Compound & Space group & Case & Theory & Remark & Result \\
\hline
wurtzite GaN & P63mc & As on N's site next to Mn on Ga's site, charge 0, spin 2, about C3v symmetry & HSE & - & spin population summed over all As atoms -0.20 electrons; spin population summed over all Ga atoms 0.07 electrons; spin population summed over all Mn atoms 3.96 electrons; spin population summed over all N atoms 0.16 electrons \\
beta-Ga$_2$O$_3$ & C2/m & arsenic dopant on a gallium site, charge +1, spin 1/2, on the Ga site with 4 O at a mean 1.84 Å, about Cs symmetry & DD-PBE0 on HSE06 geometries & this charge is never the stable one & spin population summed over all As atoms 0.32 electrons; spin population summed over all Ga atoms 0.04 electrons; spin population summed over all O atoms 0.64 electrons \\
GaAs (gallium arsenide) & - & arsenic-on-gallium antisite next to an oxygen dopant on an arsenic site, charge 0, spin 1/2, about C3v symmetry & DD-PBE0 on HSE06 geometries & this charge is never the stable one; the cell is far too small for this state & spin population summed over all As atoms 0.46 electrons; spin population summed over all Ga atoms 0.51 electrons; spin population summed over all O atoms 0.04 electrons \\
alpha-quartz SiO2 & P3221 & As on Si's site next to Sn on Si's site, charge 0, spin 1/2, about C1 symmetry & HSE & this charge is never the stable one & spin population summed over all As atoms 0.43 electrons; spin population summed over all O atoms 0.55 electrons; spin population summed over all Si atoms 0.02 electrons; spin population summed over all Sn atoms 0.00 electrons \\